Computed values

Formula	Symmetry	System	Functional	Remark	Magnetic moment [Bohr magnetons per atom]	experiment
Cr2ZrTiN4	Pmm2	+1% uniaxial strain along [010]	DFT (PBE)	-	0.54	-
MnFe2Pd4Ni5	Pmm2, orthorhombic	-	DFT-LDA	-	1.14	-
Fe2PdMn	P3m1	+2% biaxial strain in the (0001) plane	r2SCAN meta-GGA	not the ground state	2.37	-
Co	Im-3m, cubic	-	LAK	-	1.98	saturation moment per atom 1.41 μB (bcc)
Mo3Fe3Sn2	Amm2, orthorhombic	+2.4% uniaxial strain along [001]	DFT (PBE)	-	0.90	-
CuSnO3	R-3, rhombohedral	-	r2SCAN meta-GGA	-	0.20	-
HfVCSi	R3m, rhombohedral	-	DFT (PBEsol)	-	0.10	-
FeNi5O6	C2/m, monoclinic	-1% biaxial strain in the (001) plane	DFT (PBE)	not the ground state; doubtful	1.15	-
La2CoNi7Zn2	P-6m2, hexagonal	+3% biaxial strain in the (0001) plane, other dimensions held	DFT (PBEsol)	-	0.16	-
Sr4FeMoO8	Cmmm	-	r2SCAN meta-GGA	-	0.29	-
MgCr2O4	Cmc21	-	DFT-LDA	-	0.00	-
VSnS3Se	P3m1, trigonal	+3.6% shear strain between [11-20] and [1-100]	DFT-LDA	-	0.17	-
KVSe2	R3m, rhombohedral	-	vdW-DF2	-	0.50	-
RhNiCu	I4mm, tetragonal	-1% biaxial strain in the (001) plane	DFT (PBE)	-	0.43	-
RuCoPtIr	P4mm	-	WC	-	0.41	-
MnBi2Te4	-	freestanding sheet, +2% biaxial strain in its plane	RPBE	-	0.71	-